- Sr2Ni3IrGe4 in P-4m2, 193Ir Mössbauer spectrum: r2SCAN meta-GGA chemical isomer shift of Ir relative to iridium metal 0.12 mm/s
- rhombohedral Al4 Ir2 Ni1 Y1 in #166, 193Ir nuclear gamma resonance (NGR) spectrum: r2SCAN meta-GGA chemical isomer shift of Ir relative to iridium metal 0.74 mm/s
- orthorhombic Ir1 Mo1 Nb1 Pt1 in #47, 193Ir nuclear gamma resonance (NGR) spectrum: r2SCAN meta-GGA chemical isomer shift of Ir relative to iridium metal 0.86 mm/s
- triclinic Ir2 Nb3 Se10 in #2, 193Ir nuclear gamma resonance (NGR) spectrum: r²SCAN+rVV10 chemical isomer shift of Ir relative to iridium metal -0.97 mm/s